Simulation summary

Calculations on TaHf2S2Se4 in Cm, #8 with DFT-LDA yield a N(E) within ~0.2 eV of EF of 0.358 states/eV per atom. With GAM, we obtain for body-centered cubic elemental tantalum (+1% biaxial strain in the (111) plane) a N(E) within ~0.2 eV of EF of 1.344 states/eV per atom, a mean Fermi speed of 5.459 10⁵ m/s, a strain-induced change in total energy of 4.345 meV/atom and an average in-plane stress (σxx + σyy)/2 (tensile > 0) of 4.035 GPa. Calculations on Fe3Ni7 in C2/m, #12 (+1.5% biaxial strain in the (001) plane) with HSE yield a N(E) within ~0.2 eV of EF of 0.198 states/eV per atom, a near-EF spin polarization of 8.32 % and a largest on-site spin moment of 3.499 Bohr magnetons. Calculations on ZrNi2Ge in P63/mmc (+2.4% biaxial strain in the (0001) plane) with MS-PBEl yield a N(E) within ~0.2 eV of EF of 0.636 states/eV per atom. With WC, we obtain for inverse Heusler Fe2CoGe a N(E) within ~0.2 eV of EF of 0.456 states/eV per atom, a mean Fermi speed of 3.904 10⁵ m/s, a near-EF spin polarization of 35.63 % and a largest on-site spin moment of 2.598 Bohr magnetons. With GGA-PBEsol, we obtain for Zr2GeC MAX phase a N(E) within ~0.2 eV of EF of 0.359 states/eV per atom, a G_VRH of 93.02 GPa, a Young's modulus (Voigt–Reuss–Hill average) of 232.7 GPa, a second-order elastic constant C11 of 265.4 GPa, a second-order elastic constant C12 of 87.83 GPa and a second-order elastic constant C13 of 107.1 GPa. With DFT-LDA, we obtain for TiNi3SiGe in P-6m2, #187 (at 2 GPa) a N(E) within ~0.2 eV of EF of 0.710 states/eV per atom. With OFR2, we obtain for TaCo2 in Fd-3m (spins ferromagnetic) a N(E) within ~0.2 eV of EF of 1.303 states/eV per atom, a near-EF spin polarization of -22.97 % and a largest on-site spin moment of 0.349 Bohr magnetons.